Formula, Symmetry, Case, Method, Volume [Å^3/atom]
La2PtZn, Pmmn, no spin, DFT-r2SCAN, 25.5
rock-salt MgSe, Fm-3m, -, r²SCAN+rVV10, 20.3
Ho2SiI2, R-3m, -, DFT-HSE06, 34.8
(CH3NH3)2HgBr4, Cmce, -, HSE06+D3, 14.6
Hf4Fe4Ge7, I4/mmm, -, DFT-r2SCAN, 15.3
Zn2AlO2N, Cmc21, -, DFT-r2SCAN, 11.3
Ca2Pd3Al, R-3m, -, DFT-r2SCAN, 19.0
Sc3GeS2, Immm, -, DFT-PBEsol, 18.1
Sc3NCl3, R-3, -, r²SCAN+rVV10, 18.7
HfS3, P2_1/m, -, r²SCAN+rVV10, 20.4
CdSn2As2, I4_1/amd, -, DFT-r2SCAN, 30.0
Ca3YSe4, Cmmm, -, r²SCAN+rVV10, 25.0